First-principles data

[r2SCAN+rVV10] Sn(NMe2)4 adsorbed on hydroxylated monoclinic HfO2(001), with 7.6 bridging OH per nm², adsorbed as the whole molecule, 0.95 per square nanometre (remark: at best metastable, as a reacted form is lower in r2SCAN+rVV10): shortest adsorbate–surface N–Hf distance = 2.46 Å, shortest adsorbate–surface Sn–O distance = 2.20 Å, length of the shortest O-H···N H-bond, measured from the surface H atom to the acceptor = 1.58 Å, largest change in Sn-N bond length on adsorption = 0.098 Å, largest change in C-N bond length on adsorption = 0.034 Å, largest change in C-H bond length on adsorption = -0.013 Å